crystal  symmetry  system  theory  surface energy σ [J/m^2]
Cs$_2$SnSe$_3$  C2/m, no. 12  (010) slab  r2SCAN+rVV10  0.20
BaCaSi  Pnma, no. 62  (001) slab  r2SCAN+rVV10  0.72
K$_3$V$_3$O$_8$  P$\bar{3}$m1, no. 164  (01$\bar{1}$2) slab  r2SCAN meta-GGA  0.51
Ag$_3$In$_2$  P$\bar{3}$m1, no. 164  (10$\bar{1}$1) slab  r2SCAN meta-GGA  0.76
Ti$_2$Re  P$\bar{3}$m1, no. 164  (21$\bar{3}$0) slab  r2SCAN meta-GGA  2.62
CdZn4O5  P3m1  (10-10) surface  r2SCAN meta-GGA  0.97
AgAl$_3$As$_2$Te$_2$  Cm, no. 8  (010) slab  r2SCAN meta-GGA  0.48
Rb$_2$Te$_2$  P$\bar{6}$2m, no. 189  (10$\bar{1}$1) slab  r2SCAN+rVV10  0.26
ZrMo$_2$Al$_4$  I4/mmm, no. 139  (101) slab  r2SCAN meta-GGA  1.88
YCu4Zn8  I4/mmm  (101) surface  r2SCAN meta-GGA  1.31
SrMnPF  P4/nmm, no. 129  (114) slab  r2SCAN meta-GGA  0.92
Ti4Cd3  I4/mmm  (107) surface  r2SCAN meta-GGA  1.54
Bi3ScS6  P21/m  (100) surface  r2SCAN meta-GGA  0.16
TiFe  Pm-3m  (211) surface, no spin  r2SCAN meta-GGA  3.19
Na$_3$HfNbSi$_3$O$_{12}$  Cc, no. 9  (11$\bar{1}$) slab  r2SCAN meta-GGA  0.93
K$_2$PdS$_2$  Immm, no. 71  (001) slab  r2SCAN+rVV10  0.55